AlCo3Mn2 (P-3m1) by r²SCAN → volume 11.4 Å³ per atom